Simulation summary

Crystal & Case & Functional & Remark & Minimum principal static relative permittivity & Middle principal value of the diagonalised static permittivity tensor & Static dielectric constant ε$_s$ (largest principal component) \\
\hline
SrTiO$_3$-based perovskite alloy with 1 Nb on the Ti sublattice and 1 N on the O sublattice per 4 formula units & most stable configuration found, fully relaxed, P4 symmetry, pseudocubic a ≤ b ≤ c, clamped single-domain values at 0 K & LDA & the same calculation in r2SCAN+rVV10 missed its lab check; functionals disagree on whether it's polar; the cell is polar, so this may be a frozen ferroelectric's response; omits the quantum motion that keeps real SrTiO3 non-polar & 56.7 & 265 & 265 \\
rutile-type TiO$_2$ with 2 substitutional Al on the Ti sublattice and 1 vacancy on the O sublattice per 16-formula-unit cell & lowest-energy arrangement considered, +1% biaxial epitaxial strain, (110) film, space group Cm, ideal rutile axes ordered a ≤ b, single-domain state at 0 K with strain held fixed & LDA & the same calculation in r2SCAN+rVV10 missed its lab check; the rutile cell can't hold a distortion that may lower it; for one orientation of the dopants; the cell is polar, so this may be a frozen ferroelectric's response; undoped rutile TiO2 comes out much too soft & 65.0 & 106 & 202 \\
rutile TiO2 with 2 Lu for Ti and 1 O vacancy in 16 formula units & lowest arrangement found, stress-free, space group P1, the ideal rutile cell's axes a ≤ b, single domain at 0 K and fixed strain & PBEsol & the same calculation in r2SCAN+rVV10 missed its lab check; the rutile cell can't hold a distortion that may lower it; the cell is polar, so this may be a frozen ferroelectric's response; undoped rutile TiO2 comes out much too soft & 33.9 & 94.3 & 203 \\
anatase TiO2 with 2 Y for Ti and 2 F for O in 8 formula units & lowest arrangement found, stress-free, space group P-1, the ideal anatase cell's axes a ≤ b, single domain at 0 K and fixed strain & PBEsol & the same calculation in r2SCAN+rVV10 missed its lab check; the anatase cell is partly reconstructed & 23.9 & 39.2 & 64.7 \\